First-principles data

When TiCoBi (F-43m) (on the lattice of TiCoSb) is calculated with DFT (PBEsol), the highest spin magnetic moment among all atomic sites is 0.000 μ_B. When PtFe4Ni3 (C2) (+4.5% strain applied along the [100] axis) is calculated with hybrid DFT (HSE06), the DOS within ~0.2 eV of EF is 0.303 states/eV per atom, the spin polarisation near the Fermi level is -31.66 % and the highest spin magnetic moment among all atomic sites is 3.311 μ_B. When CrMo2SiN2 (P4mm) is calculated with DFT (PBEsol), the mean atomic volume is 10.8 Å³ per atom. When t-HfO2 (-1.6% strain applied along the [110] axis) is calculated with HSE06+BSE, the index of refraction at 589 nm (excitons included) is 2.299. In experiments on unstrained HfO2 (phase not stated), the refractive index is 1.95 (infrared). When Cd4MnS4Se (I-4) (alternating spin-up and spin-down (101) planes) is calculated with N12, the total magnetic moment per atom is 0.00 μB/atom. When Ti2CrPt9 (P4/mmm) ((110)-plane biaxial strain: -3%, cell clamped out of plane) is calculated with DFT (PBEsol), the total magnetic moment per atom is 0.27 μB/atom. We ran PET-OMat-S (machine-learned potential) on Pb3SnS4 (Cmmm) (at 4.5 GPa) and found that its mean atomic volume is 24.6 Å³ per atom. We ran DFT (PBEsol) on Ba2GeO4 (Ama2) and found that its ΔEf is -2.54 eV per atom. We ran rVV10 on C5H5NO (P41212) and found that its calculated energy band gap is 3.04 eV. When CaLa2O4 (Fd-3m) is calculated with DFT (r2SCAN), the ΔEf is -3.46 eV per atom. We ran HSE12 on C10H18Br2N4O2Sn (P-1) and found that its calculated energy band gap is 5.28 eV. When V2PdAg (P4/mmm) is calculated with HSEsol, the incompressibility is 205 GPa. When AuGaBrI3 (P1) is calculated with DFT (LDA), the me* is 0.31 m_0. We ran PBE0 on ordered CsSrP0.5As0.5 (P4mm) ((001) in-plane biaxial strain of -1.5%) and found that its calculated lowest direct bandgap is 2.609 eV. When Fe4Pt3Co (C2/m) is calculated with hybrid DFT (HSE06), the DOS within ~0.2 eV of EF is 0.333 states/eV per atom, the spin polarisation near the Fermi level is -47.41 % and the highest spin magnetic moment among all atomic sites is 3.474 μ_B. When Ca2BiTaO6 (Amm2) is calculated with MACE-MPA-0+D3(BJ) (machine-learned potential) (remark: without LO-TO splitting), the highest-frequency Γ mode without LO–TO splitting is 854 1/cm.